Calculated properties

formula, space group, functional, remark, "energy of mixing ΔE_mix (reference states: NaFeO2 and LiFeO2, both in space group R-3m) [meV atom⁻¹]"
monoclinic Fe3LiNa2O6, "C2/m, #12", r2SCAN, doubtful: the cell and its end members may not have kept one structure, 16.95